Ca2V2O7 (C2/m)
functional: DFT-HSE06
remark: doubtful
hole mass (harmonic mean over directions): 3.995 m_e

CrMoTa$_2$N$_4$ (11-20) surface (P-6m2, No. 187), d$_{slab}$ = 4.2 Å
functional: r2SCAN+rVV10
density of states within about 0.2 eV of the Fermi level: 0.558 states/eV per atom

TiMnPdCd (Pmmm)
functional: DFT-PBEsol
remark: doubtful
volume: 15.1 Å³ per atom

Co$_{12}$Ti$_3$Ta (Immm, No. 71)
functional: DFT-r2SCAN
remark: doubtful
volume: 11.9 Å³ per atom

Sc$_4$La$_2$Ge$_3$O$_2$ (101) surface (I4/mmm, No. 139), d$_{slab}$ = 12.6 Å
functional: DFT-r2SCAN
mean distance to the nearest neighbour: 2.420 Å
distance between the film's outermost nuclei: 11.94 Å
shortest distance between two atoms: 2.142 Å

In2Te3 (R-3c), (0001) surface, 10.0 Å film
functional: DFT-r2SCAN
electron affinity: 5.31 eV

SnAuU (P6$_3$/mmc, No. 194)
functional: PET-OMat-S (machine-learned potential)
volume: 22.3 Å³ per atom

HfZr2TiS8, sheet
functional: DFT-HSE06
theoretical widest gap near the Fermi level: 1.613 eV
theoretical gap between filled and empty levels: 1.613 eV

Ba3CaMg (Cmcm), (001) surface, 9.3 Å film
functional: HISS
theoretical band gap: 0.00 eV

InZr$_4$C$_2$Se (P-6m2, No. 187)
functional: DFT-HSE06
density of states within about 0.4 eV of the Fermi level: 0.185 states/eV per atom

HfPt2S2Se4 (C2/m), sheet, 2 layers
functional: HSE06+D3
remark: doubtful: the cells may differ in a second way, such as a distortion that only some of them made, so their differences needn't come from the stated change
theoretical smallest direct gap: 1.920 eV

NaLiBe2P2 (P-3m1), (11-20) surface, 9.1 Å film
functional: HSEsol
ionization potential: 5.03 eV

Zr4MoIn3 (P4/mmm), Ta substituting for Zr (13-fold site), 1 in 16
functional: WC
density of states within about 0.4 eV of the Fermi level: 0.657 states/eV per atom

Bi$_2$Te$_2$Se (010) surface (P2$_1$/m, No. 11), d$_{slab}$ = 6.5 Å
functional: HSE12s
remark: doubtful: the cell's symmetry or starting geometry may have kept it from a lower structure
electron affinity: 4.53 eV

Ti$_2$Zr$_4$HfN$_7$ (R3m, No. 160)
functional: DFT-HSE06
formation energy: -1.80 eV per atom

InAl5PAs5 (P1), neutral As vacancy (site 1 of 5), 36-atom cell
functional: PBE0
theoretical widest gap near the Fermi level: 0.984 eV
net spin moment of the cell: 1 μB
largest spin moment on one atom: 0.079 μB

InAl3As2Sb2 (Cmm2), neutral In vacancy, 32-atom cell, from the pure elements
functional: DFT-HSE06
remark: doubtful: it includes the strain energy of another functional's geometry
formation energy: 3.37 eV

AgPd$_6$Hf (P4/mmm, No. 123), point defect Mg$_{\mathrm{Ag}}$, 1/4 substitution
functional: PET-MAD-S 1.6 (machine-learned potential)
substitution energy: -1.73 eV

GaZn$_2$Ir$_2$ (P4/mbm, No. 127), point defect Ir$_{\mathrm{Ga}}^{×}$, calculated in a cell of 30 atoms
functional: DFT-HSE06
density of states within about 0.4 eV of the Fermi level: 0.219 states/eV per atom

Ga$_2$Pd$_2$GdSi (Cmmm, No. 65)
functional: PET-OMat-S (machine-learned potential)
transverse speed of sound in a polycrystal: 2.520 km/s
elastic Debye temperature: 321.9 K

Mg2RuPt9 (P4/mmm), neutral Pt vacancy (site 3 of 4), 24-atom cell
functional: SCAN
density of states within about 0.4 eV of the Fermi level: 0.879 states/eV per atom

GaZn$_2$PtSc$_4$ (R-3m, No. 166), point defect Zn$_{\mathrm{Sc}}^{×}$ (8-fold site), calculated in a cell of 32 atoms
functional: DFT-r2SCAN
density of states within about 0.4 eV of the Fermi level: 0.522 states/eV per atom

AlAuTa$_2$ (P4/mmm, No. 123), point defect Hg$_{\mathrm{Al}}$, 1/8 substitution
functional: DFT-PBEsol
substitution energy: 1.40 eV

HfZrTi2N4 (R-3m), Ta substituting for Hf, 1 in 4
functional: rev-vdW-DF2
density of states within about 0.4 eV of the Fermi level: 0.390 states/eV per atom

half-Heusler ScNiSb (F-43m), (110) surface, 10.7 Å film
functional: DFT-PBEsol
surface energy: 1.59 J/m²

YLiCs$_2$I$_6$ (Fm-3m, No. 225), point defect V$_{\mathrm{Li}}^{×}$, calculated in a cell of 40 atoms
functional: AM05
theoretical widest gap near the Fermi level: 2.941 eV
theoretical gap between filled and empty levels: 0.000 eV

AgNaCl$_6$ (P-1, No. 2), point defect Li$_{\mathrm{i}}^{×}$, calculated in a cell of 32 atoms
functional: HSE06+D3(BJ)
theoretical widest gap near the Fermi level: 1.019 eV
theoretical gap between filled and empty levels: 0.284 eV
net spin moment of the cell: 1 μB
largest spin moment on one atom: 0.383 μB

CdMg$_2$Te$_3$ (Cc, No. 9)
functional: DFT-HSE06
theoretical widest gap near the Fermi level: 2.647 eV
theoretical gap between filled and empty levels: 2.647 eV

W$_2$S$_3$Se (Imm2, No. 44), point defect O$_{\mathrm{i}}^{×}$, calculated in a cell of 24 atoms
functional: HSE06+D3(BJ)
theoretical widest gap near the Fermi level: 0.955 eV
theoretical gap between filled and empty levels: 0.955 eV

ZnZrSc$_4$ (P4/mmm, No. 123)
functional: DFT-PBEsol
elastic constant C33: 95.60 GPa
elastic constant C44: 53.84 GPa
Poisson's ratio (Hill average): 0.264
longitudinal speed of sound in a polycrystal: 5.203 km/s
transverse speed of sound in a polycrystal: 2.946 km/s
elastic Debye temperature: 350.2 K

GeI2 (P63mc), sheet, 4 layers
functional: rVV10
hole mass (harmonic mean over directions): 1.937 m_e

SnIrMnTi (F-43m, No. 216)
functional: DFT-PBEsol
remark: without LO-TO splitting
highest zone-center phonon frequency: 240 cm⁻¹